{"formula": "low-density amorphous InGaZnO₄ (5.24 g/cm³)", "case": "Zn atom (bonded to 4 O; 3.62 Å from the defect) at an O vacancy holding one H (charge +1; as H on metal; the missing O was bonded to 2 Ga and 1 Zn; nearest metals Ga at 1.8 Å, Zn at 2.0 Å, Ga at 2.7 Å, Zn at 3.1 Å and Zn at 3.6 Å)", "xc": "DFT-r2SCAN", "remark": "not checked against measurements; a learned potential made the glass; without the cell's charged background, about 0.2 eV higher per unit of positive charge; with the core hole its sign may differ", "initial-state zinc 1s core-electron binding energy minus its mean value in the film without defects [eV]": -0.91, "initial-state Zn 1s core-level binding energy shift relative to the same atom in the defect-free structure [eV]": -0.05}